the gas-phase ion-pair formation e⁻ + Me2C=CH2 → CH3CCH2⁺ + CH3⁻ + e⁻, parent molecule: isobutene by CCSD(T)//ωB97X-D3(BJ) (remark: not checked against measurements) -> 0 K thermochemical threshold energy 11.71 eV
2H-WSe2, Mg_{W} by r2SCAN+rVV10 with HSE06 band edges -> no-phonon line energy for hole trapping by the defect in charge state -2 1.07 eV, structural relaxation energy after a defect of charge -2 captures a hole 0.04 eV, PL FWHM (300 K, hole capture, initial charge -2) 0.11 eV